Computed values

Formula, Case, Method, Remark, Result
amorphous Al2SiO5, "reaction Si-O + NH3 → Si-NH2 + H-O of one molecule with one Si-O bond, at one 1.57 Å bond picked as typical, with the attacked Si bonded to 4 O, and the leaving O to 1 Si and 1 Al at an angle of 162° to the bond, at the transition state", r²SCAN+rVV10, a learned potential made the glass; other bonds change too; the attacked bond doesn't fully break, attacked-Si Bader charge 3.20 e; q_Bader(leaving O) -1.52 e; atoms-in-molecules (AIM) net charge of the molecule's nitrogen -1.54 e; atoms-in-molecules (AIM) net charge of the transferred hydrogen 0.60 e
a-SiCN:H with 39 at.% H (modeled as Si36N22C28H54), "reaction Si-N + NH3 → Si-NH2 + H-N of one molecule with one Si-N bond, at one 1.79 Å bond picked for a low product, with the attacked Si bonded to 4 N, and the leaving N to 3 Si at angles of 112° and 127° to the bond, with the molecule beside it, before it reacts", r²SCAN+rVV10, the glass is a bond-switching model, attacked-Si Bader charge 3.08 e; q_Bader(leaving N) -2.32 e; atoms-in-molecules (AIM) net charge of the molecule's nitrogen -1.18 e; atoms-in-molecules (AIM) net charge of the transferred hydrogen 0.39 e
amorphous Si36O75H6 cell representing SiO2 with one OH per six silicon atoms, "reaction Si-OH + H2 → Si-H + H2O of one molecule with one Si-OH bond, at one 1.62 Å bond picked as typical, with the attacked Si bonded to 4 O, and the leaving O to 1 H and 1 Si at an angle of 116° to the bond, at the transition state", r²SCAN+rVV10, the glass is a bond-switching model, attacked-Si Bader charge 3.21 e; q_Bader(leaving O) -1.34 e; Bader charge q of the attacking H from the incoming molecule -0.55 e; atoms-in-molecules (AIM) net charge of the transferred hydrogen 0.50 e
amorphous SiOₓ with x = 1.75 (modelled as Si40O70), "reaction Si-Si + HF → Si-F + H-Si of one molecule with one Si-Si bond, at one 2.32 Å bond picked as typical, with the attacked Si bonded to 3 O and 1 Si, and the leaving Si to 3 O and 1 Si at angles of 104°, 114° and 115° to the bond, at the transition state", r²SCAN+rVV10, the glass is a bond-switching model; other bonds change too, attacked-Si Bader charge 3.09 e; q_Bader(leaving Si) 2.80 e; atoms-in-molecules (AIM) net charge of the molecule's fluorine -0.74 e; atoms-in-molecules (AIM) net charge of the transferred hydrogen -0.32 e